Compound  Space group  Method  Remark  Heat of formation [eV/atom]  expt.
trigonal ordered NbZr0.5Ti0.5N2  P3m1, trigonal  DFT (r2SCAN)  -  -1.56  -
L21 MnFe2Ga  Fm-3m, cubic  RPA@PBEsol  not the ground state; doubtful: it includes the strain energy of another functional's geometry  -0.11  -
Mg5S2Te3  I-4m2  rMS-RPBEl  -  -1.09  -
K2Li4BiAs  Pmm2  rVV10  -  -0.56  -
orthorhombic Cd2 Ga1 Pd1  Fmmm, orthorhombic  PET-OMat-S (machine-learned potential)  -  -0.20  -
cubic K3 Sb1 Te4  I-43m, cubic  PET-OMat-S (machine-learned potential)  -  -0.67  -
BiSb3S2Te4  R3m  r2SCAN+D3(BJ)  -  -0.20  -
tetragonal Al1 Rh4 Ti1 Zn2  P4/mmm, tetragonal  hybrid DFT (HSE06)  doubtful: it includes the strain energy of another functional's geometry  -1.03  -
hexagonal Cs1 Na1 S1  P-6m2, hexagonal  PET-OMAD-S (machine-learned potential)  -  -1.03  -
rhombohedral Re1 Ta2 V3  R-3m, rhombohedral  PET-OMat-S (machine-learned potential)  -  -0.29  -
orthorhombic Ag2 S2 Si1 Te1  Imm2, orthorhombic  DFT (r2SCAN)  -  -0.34  -
NaCl-type SrO  -  DFT (r2SCAN)  doubtful: it includes the strain energy of another functional's geometry  -3.01  formation enthalpy -141.2 kcal/mol